DFT results

At the PBEsol level, Pb2ZrSnO6 (P4/mmm) shows a ρ of 8.614 g cm⁻³, an average nearest-neighbour interatomic distance of 2.211 Å, a lattice constant a of 4.124 Å, a c of 8.163 Å and an average Zr-site bond length (6 nearest neighbors) of 2.064 Å.
According to MACE-MPA-0 (machine-learned potential), AgAlSSe (Cc) (+1.5% biaxial strain in the (010) plane) has a cell volume per atom of 24 Å^3/atom.
At the PBE level, orthorhombic MnFePtNi (Pmmm, orthorhombic) (+3% [100] uniaxial strain) shows a lattice constant a of 3.768 Å, a b lattice parameter of 3.720 Å, a c of 3.754 Å, a ρ of 11.50 g cm⁻³, an average nearest-neighbour interatomic distance of 2.642 Å and a shortest Fe–neighbor distance in the first coordination shell of 2.642 Å.
At the SCAN level, InPO4 (Pnma) shows a calculated band-gap energy of 3.6 eV. In experiments on InPO4 (Cmcm), the band gap is 3.8 eV.
At the GFN1-xTB (tight binding) level, 8H-silicon carbide (P6₃mc, hexagonal) (+1.6% strain along [11̄00], no Poisson relaxation) shows a hole effective mass (harmonic mean over directions) of 0.852 m₀. In the lab, unstrained SiC (α, hexagonal, P63mc) shows a hole mass of 1 m_e.
At the rev-vdW-DF2 level, VS2 (P-3m1) shows a density of states N(E) averaged over approximately EF ± 0.2 eV of 0.726 states/eV per atom, an average Fermi velocity of 3.160 10⁵ m/s, a modulus of rigidity (Hill average) of 37.93 GPa, a Young's modulus (Voigt–Reuss–Hill average) of 91.05 GPa, a second-order elastic constant C11 of 183.4 GPa and a second-order elastic constant C12 of 31.26 GPa.
According to WC, tetragonal Si₂CGe (P4̄m2, tetragonal) (biaxial ε∥ = -2%, (001) plane) has a calculated band-gap energy of 0.0 eV.
According to SevenNet-l3i5 (machine-learned potential), trigonal IrPtCo₂Cu₂ (P3m1, trigonal) (+1.5% [0001] uniaxial strain) has a cell volume per atom of 13 Å^3/atom.